cubic Be4O7Te [F-43m] by PBEsol (remark: doubtful) => hole mass (harmonic mean over directions) 1.450 m_e
orthorhombic tin bismuth tantalum oxide Sn2BiTaO6 [Pmm2] by LDA (remark: doubtful) => hole mass (harmonic mean over directions) 0.854 m_e